Simulation summary

monoclinic HfO₂ in P2₁/c, No. 14, Wᵢ, in its lowest form at each charge
functional: DD-r²SCAN
remark: the spin is unsure; not checked against measurements
lowest eigenvalue of the elastic dipole tensor in charge state 0 (positive for lattice expansion): 6.4 eV
intermediate eigenvalue of the elastic dipole tensor in charge state 0 (positive for lattice expansion): 16.0 eV
highest principal component of the elastic dipole tensor, P_max (charge state 0, positive for expansion of the host): 25.5 eV

4H-SiC in P63mc, Al on Si's site next to O on C's site, in its lowest form at each charge
functional: DD-r²SCAN
remark: not checked against measurements
P_min (q = +1, EF at VBM), lowest principal value of the elastic dipole tensor Pij (P > 0 for expansion): -2.3 eV
elastic dipole tensor, middle principal component, q = +1, EF at VBM, positive if the defect expands the lattice: 3.2 eV
P_max(q = +1, EF = E_VBM), largest eigenvalue of the elastic dipole tensor (positive = expansion): 3.3 eV